ε-Ni3N by DFT-HSE06 → calculated band gap 0.00 eV